Simulation summary

[HISS] Nb3VRh4In2 [No. 38]: excess enthalpy over a mechanical mixture of I4/mmm V2Rh2In and I4/mmm Nb2Rh2In = 18.81 meV per atom
[PBEsol] NbVRh2In [No. 107]: excess enthalpy over a mechanical mixture of I4/mmm V2Rh2In and I4/mmm Nb2Rh2In = 17.94 meV per atom